DFT results

Calculations on BaMgSi in P4/nmm (r2SCAN structure) with GGA-PBEsol yield a product ρλ of resistivity and mean free path (constant mean free path, along a) of 91.3 ×10⁻¹⁶ Ω m², a product ρλ of resistivity and mean free path (constant mean free path, along c) of 211 ×10⁻¹⁶ Ω m² and a product ρλ of resistivity and mean free path (constant mean free path, from the conductivity's mean over directions) of 113 ×10⁻¹⁶ Ω m². Calculations on Sr in Im-3m (r2SCAN structure) with GGA-PBEsol yield a product ρλ of resistivity and mean free path (constant mean free path) of 33.4 ×10⁻¹⁶ Ω m². With GGA-PBEsol, we obtain for BaNi2Si2 in Cmcm (r2SCAN structure, axes b < a < c) a product ρλ of resistivity and mean free path (constant mean free path, along a) of 26.4 ×10⁻¹⁶ Ω m², a product ρλ of resistivity and mean free path (constant mean free path, along b) of 22.9 ×10⁻¹⁶ Ω m², a product ρλ of resistivity and mean free path (constant mean free path, along c) of 22.5 ×10⁻¹⁶ Ω m² and a product ρλ of resistivity and mean free path (constant mean free path, from the conductivity's mean over directions) of 23.8 ×10⁻¹⁶ Ω m². With LAK, we obtain for hexagonal Laves phase ScRu2 (remark: not checked against measurements) a product ρλ of resistivity and mean free path (constant mean free path, along a) of 14.1 ×10⁻¹⁶ Ω m², a product ρλ of resistivity and mean free path (constant mean free path, along c) of 6.67 ×10⁻¹⁶ Ω m² and a product ρλ of resistivity and mean free path (constant mean free path, averaged over directions) of 10.3 ×10⁻¹⁶ Ω m².